Computed values

compound, symmetry, method, remark, enthalpy of mixing ΔH_mix from the P4/mmm end members LaCr2Si2C and LaCr2Ge2C [meV atom⁻¹]
ordered LaCr2Si1.5Ge0.5C, "I4mm, tetragonal", LDA+SOC, doubtful: it includes the strain energy of another functional's geometry, 35.24